Calculated properties

Calculations on KCo2Zn9 in P6/mmm (at 3 GPa) with r²SCAN (remark: doubtful: the cell's symmetry or starting geometry may have kept it from a lower structure) yield a volume of 16 Å³ per atom.

With GGA-PBE, we obtain for MgMnOS in Cm (uniaxial [100] strain of +2.4%) a theoretical band gap of 0.4 eV.

Calculations on HfMoN2 in P-6m2 with PET-OMAD-S (machine-learned potential) yield a bulk modulus of 285 GPa.

With GGA-PBE, we obtain for Ge3SnO8 in C2/m a mean electron effective mass of 0.19 electron masses.

Calculations on Y2ScGaN4 in R-3m with SevenNet-0+D3(BJ) (machine-learned potential) yield a volume of 12 Å³ per atom.

With GGA-PBEsol, we obtain for MgZnTe2 in P3m1 a density of 4.678 g/cm³, a mean distance to the nearest neighbour of 2.680 Å, a lattice constant a of 4.399 Å, a lattice constant c of 21.92 Å and a mean distance from the Zn site to its 4 nearest neighbours of 2.664 Å.

With WC, we obtain for Sn2SSe in P4/mmm (uniaxial [100] strain of -1.6%) a volume of 26 Å³ per atom.

Calculations on CdMg3F8 in C2/m with revPBE+D3(BJ) yield a formation energy of -3.1 eV per atom.

Calculations on GaAlN2 in R3m (+3% biaxial strain in the (0001) plane) with LDA yield a volume of 11 Å³ per atom.

Calculations on AgI in Fm-3m with GW (G0W0 from PBE) yield a theoretical smallest direct gap of 3.289 eV. Experiment gives AgI (wurtzite, P63mc) a band gap of 2.8 eV (300 K).

Calculations on PbHfS3 in Pm-3m (on the lattice of PbVS3) with r²SCAN yield a mean distance to the nearest neighbour of 2.520 Å and a mean distance from the Hf site to its 6 nearest neighbours of 2.327 Å.

With revPBE, we obtain for MnPtNiIn in F-43m a net magnetic moment of 1.1 μB per atom.